rhombohedral SiAsSe3 (R-3), evaluated at temperature T = 300 K
functional: r2SCAN+rVV10
phononic part of the thermal conductivity for heat flow along the crystallographic a axis: 2.5 W/(m·K)
κ_lat (b axis): 2.5 W/(m·K)
lattice thermal conductivity κl in the c direction: 0.39 W/(m·K)

CaY2O4 (Cmcm), at 300 K
functional: r2SCAN
lattice thermal conductivity: 5.3 W/(m·K)
monoisotopic lattice thermal conductivity: 5.3 W/(m·K)
κL at 100 nm grain size: 4.2 W/(m·K)
phonon thermal diffusivity Dph: 2.2 mm²/s
CV/V: 2.43 MJ/(m³ K)
anharmonic phonon line width in % of frequency (heat-capacity-weighted average): 2.9

trigonal Y6MnSi2S14 (P3), evaluated at temperature T = 300 K
functional: r2SCAN
lattice thermal conductivity: 1.9 W/(m·K)
monoisotopic lattice thermal conductivity: 1.9 W/(m·K)
κL at 100 nm grain size: 1.4 W/(m·K)
phonon thermal diffusivity Dph: 1.1 mm²/s
CV/V: 1.77 MJ/(m³ K)
anharmonic phonon line width in % of frequency (heat-capacity-weighted average): 2.0

AlIrF6 (R-3), at 600 K
functional: r2SCAN
lattice thermal conductivity: 8.4 W/(m·K)
monoisotopic lattice thermal conductivity: 8.4 W/(m·K)
κL at 100 nm grain size: 6.3 W/(m·K)
phonon thermal diffusivity Dph: 2.5 mm²/s
CV/V: 3.41 MJ/(m³ K)
anharmonic phonon line width in % of frequency (heat-capacity-weighted average): 3.2